crystal & space group & functional & result \\
\hline
C$_{3}$H$_{9}$ClSn & P2$_{1}$/m, No. 11 & r2SCAN+D3(BJ) & electron effective mass 0.58 m_e \\
Nb$_{4}$Ru$_{5}$Ag & C2/m, No. 12 & DFT (LDA) & density of states within about 0.2 eV of the Fermi level 0.618 states/eV per atom \\
Mg$_{2}$TaSe$_{3}$ & P-3m1, No. 164 & DFT-PBEsol & lowest optical phonon at the zone centre (negative if imaginary) 77.55 cm⁻¹ \\
Ca$_{2}$Mg$_{2}$SiGe & Pmc2$_{1}$, No. 26 & DFT-PBEsol & volume 22.5 Å³/atom \\